DFT results

| Compound | Space group | Case | Theory | Remark | Highest phonon wavenumber at q = 0 (without LO–TO splitting) [cm-1] |
|---|---|---|---|---|---|
| In3AlP3Sb | Pmm2 | +3% biaxial strain in the (100) plane, other dimensions held | PBEsol | without LO-TO splitting | 345 |